Computed values

r2SCAN run on NaNb₄SeTa₁₂TeW₅ (space group Amm2) (remark: with most of the surface rearranged) finished: particle elongation (Gibbs–Wulff construction) = 1.01, degree of flatness of the equilibrium particle shape = 8.09, percentage of total facet area from the dominant form in the equilibrium morphology = 81 %, Wulff-averaged surface energy = 0.62 J/m², sphericity of the equilibrium crystal shape = 0.49